Computed values

* Ti$_3$VC$_2$P$_2$ [P3m1, no. 156]: HSE computed energy band gap 0.00 eV
* InGa$_4$As$_3$Sb$_2$ [R3m, no. 160]: r²SCAN volume per atom 26.3 Å³/atom
* BaAu$_2$HfSe$_4$ [I222, no. 23], with the lattice vectors of BaAg$_2$HfSe$_4$: LMBJ computed minimum vertical band gap 1.134 eV
* VZnCd$_2$In$_3$ [C2/m, no. 12]: r2SCAN+rVV10 DOS within ~0.2 eV of E$_F$ 0.343 states/eV per atom
* BaSrCuAsO [Pm], Pm order with 57% unlike pairs: sX-LDA (remark: doubtful: a label or description may not fit the structure that was computed) computed energy band gap 1.02 eV
* CrNi$_4$ [I4/m, no. 87]: LDA computed energy band gap 0.00 eV
* Mo4AuGeC2 [P-6m2], -0.8% uniaxial strain along [11-20]: PET-OMAD-S (machine-learned potential) strain energy 0.603 meV atom⁻¹, uniaxial tensile stress (negative in compression) -1.744 GPa
* Y$_5$Mo$_2$O$_{12}$ [C2/m, no. 12]: BEEF-vdW magnetic moment 0.05 μB per atom
* CuInSe$_2$ [R$\bar{3}$m, no. 166]: HSE DOS within ~0.4 eV of E$_F$ 0.313 states/eV per atom
* In$_2$Al$_4$PSb$_5$ [Cm, no. 8], -2.4% biaxial strain parallel to (001): HSE computed energy band gap 1.06 eV
* CuMo8 [I4/mmm]: LDA computed energy band gap 0.00 eV
* MoAg$_7$ [I4/mmm, no. 139]: GGA-PBEsol (remark: not the ground state; doubtful) DOS within ~0.4 eV of E$_F$ 0.588 states/eV per atom, maximum local spin moment 2.523 μ_B
* La$_2$ScAlO$_6$ [I4/m, no. 87], with the lattice vectors of La$_2$LuAlO$_6$: GGA-PBEsol optical absorption threshold at 10 per micron 4.459 eV, reflectivity R(λ = 589 nm) 16.30 %, index of refraction n for 589 nm light 2.354, k (589 nm) 0.000, index of refraction n for 193 nm light 2.530, k (193 nm) 1.210
* Pb$_3$SnSeTe$_3$ [R3m, no. 160]: GGA-PBEsol enthalpy of formation -0.39 eV atom⁻¹
* L12 PtNi3 [Pm-3m], spins ferromagnetic: OFR2 volume per atom 11.7 Å³/atom
* Re$_3$Se$_2$Te$_4$ [P$\bar{6}$m2, no. 187]: optB86b-vdW magnetic moment 0.16 μB per atom
* SrPd4O8 [R-3m], -3% biaxial strain in the (0001) plane: GGA-PBEsol (remark: doubtful: the average over energy may be far from the value at the Fermi level itself, and can even change the other way) DOS within ~0.4 eV of E$_F$ 0.836 states/eV per atom
* Ti$_2$NbVSi$_4$ [Pmmm, no. 47]: LDA enthalpy of formation -0.51 eV atom⁻¹
* orthorhombic-I ZrO$_2$, +1.6% biaxial strain parallel to (001): vdW-DF2 computed energy band gap 3.58 eV [measured: ZrO2 (phase not stated): band gap = 5.8 eV (gate oxide)]
* YS2 [C2/m]: WC m$_e$* 0.40 m0
* Ti$_3$TaZn$_2$C$_2$ [P3m1, no. 156]: GGA-PBEsol lowest zone-center optical phonon frequency (negative if imaginary) 62.55 1/cm
* GeSeO [P3$_1$, no. 144]: TASK direction-averaged hole mass m$_h$ (harmonic mean) 1.107 m0
* HfZr$_2$PtAu$_2$Al$_3$ [Amm2, no. 38]: SevenNet-0 (machine-learned potential) (remark: without LO-TO splitting) highest phonon wavenumber at q = 0 (without LO–TO splitting) 337 1/cm
* PbSnZn$_2$Se$_4$ [R3m, no. 160]: r²SCAN cell length a 4.007 Å, lattice parameter c 40.14 Å, ρ$_{calc}$ 6.896 g/cm^3, mean NN distance 2.812 Å
* Pb$_3$S$_2$Te [P$\bar{3}$m1, no. 164], P3m1 atomic arrangement with 17% mixed pairs: r²SCAN total energy with respect to the P$\bar{3}$m1 configuration with 33% unlike-atom pairs 0.849 meV atom⁻¹
* InBAsSb [P4/mmm, no. 123]: r²SCAN DOS within ~0.2 eV of E$_F$ 0.468 states/eV per atom, avg. Fermi velocity v$_F$ 9.871 10⁵ m/s, G$_H$ 34.42 GPa, Hill-averaged Young's modulus 89.64 GPa, elastic constant C$_{11}$ 154.6 GPa, elastic constant C$_{12}$ 74.02 GPa
* Zn$_3$SiO$_2$F$_6$ [P$\bar{3}$m1, no. 164]: HSE06+D3 computed minimum vertical band gap 5.278 eV
* SmFeGe [P4/nmm, no. 129]: GGA-PBEsol magnetic moment 1.92 μB per atom
* LuAuP$_2$ [P4/nmm, no. 129]: GGA-PBEsol volume per atom 17.4 Å³/atom
* W2Mo2Se3Te5 [Cm], at 2 GPa: r2SCAN+rVV10 (remark: doubtful) m$_e$* 0.49 m0
* MgHgZn$_2$TeSe$_3$ [Cm, no. 8], biaxially strained by +3% in the (001) plane, cell otherwise fixed: HSE m$_e$* 0.12 m0
* Ag2CdSiS3Te [Cm], +0.8% biaxial strain in the (001) plane: GGA-PBEsol volume per atom 23.5 Å³/atom